First-principles data

Q: What does mTASK give for Al₅PBi₂Sb₂ [Imm2, #44]?
A: The effective mass of electrons is 0.22 mₑ.